formula; space group; system; theory; density of states within about 0.4 eV of the Fermi energy [states/eV per atom]
Al4Zr2C5; R-3m; Pt(Al) (site 2 of 2), 6.25% Pt doping; SOGGA; 0.200
Hf2ZrTiN4; P4mm; -; PBEsol; 0.355